Computed values

| formula | symmetry | functional | result |
|---|---|---|---|
| Lu3Sn2Ge3 | Cmcm | r²SCAN+rVV10 | density 9.34 g/cm3; ΔE vs. competing phases 8 meV/atom; energy of cohesion 4.79 eV per atom; total density of states (TDOS) at EF 0.41 per eV per atom |
| AsPS4 | C2221 | HSE06+D3 | heat of formation -0.16 eV per atom |
| BaCo2P2 | I4/mmm | r²SCAN, from the optical spectrum | Drude plasma frequency 4.28 eV |
| PrRhAs | I41md | PBEsol, Reuss's bound at 300 K | Reuss lower bound on the bulk modulus at T = 300 K from GGA-PBEsol 115 GPa |
| TaAs2S2 | R3m | r²SCAN+D3 | volume 21.1 Å^3/atom |
| TlP (thallium phosphide) | P3121 | r2SCAN | volume 28.1 Å^3/atom |
| TlOH | Cmc21 | HSE06+D3 | theoretical energy gap 1.88 eV |
| PbWO4 | P2/c | HSE06 | magnetic moment 0.00 μB per atom |